Simulation summary

## diamond-cubic Ge in Fd-3m, Sb–vacancy pair (E center) (Sb_{Ge}–Va_{Ge}), at the measured lattice, charge -2, spin 1/2, about Cs symmetry, nucleus: Ge with 4 Ge at 2.45 to 2.49 Å, 4.3 Å from the atom with the most spin, mean of 2 alike
DD-PBE0 on HSE06 geometries results
remark: probably depends on the cell's size; the isotropic part lacks core polarization
isotropic ⁷³Ge hyperfine constant: -6.12 MHz
⁷³Ge axial hyperfine parameter b (defined by A∥ = a + 2b): -1.88 MHz